Computed values

| crystal | case | method | remark | overall reaction energy per atom removed [eV] |
|---|---|---|---|---|
| β-ZrF$_4$(100) slab with one ZrF$_4$ unit added | reaction Zr* + 4 F* + HBr(g) → ZrF3Br(g) + HF(g) at the added Zr atom (originally bonded to 6 F), 1.54 nm² surface cell | RPBE//r²SCAN+rVV10 | r2SCAN+rVV10 missed its lab check on which materials etch | 0.02 |
| non-crystalline GaF$_3$ | reaction Ga* + 3 F* + 2 PMe3(g) → Ga vacancy + GaF3(PMe3)2(g) at a top Ga atom (originally bonded to 5 F), 1.39 nm² surface cell | ωB97M-V//r²SCAN+rVV10 | not checked against measurements; one site of one small amorphous model | 0.60 |